Simulation summary

| Crystal | Case | Method | Remark | ¹⁷O QCC (C_Q) [MHz] |
|---|---|---|---|---|
| a-InGaZnO4 (cooling rate 270 K/ps) | O atom (bonded to 1 Ga and 3 Zn; 2.50 Å from the defect) at interstitial H (charge +1; as a hydroxyl; nearest metals Ga at 2.5 Å, Ga at 2.6 Å, Ga at 2.7 Å, In at 2.8 Å and Zn at 2.8 Å) | LAK on r2SCAN geometries | such values missed their lab check; a learned potential made the glass | 4.84 |